Crystal & Case & Functional & Formation enthalpy [eV] \\
\hline
ordered Sb$_2$Se$_{1.5}$Te$_{1.5}$ & V$_{Sb}^{×}$ defect (site 2 of 4) in a sheet, 20-atom simulation cell, with respect to the elemental phases & MACE-MPA-0 (machine-learned potential) & 1.31 \\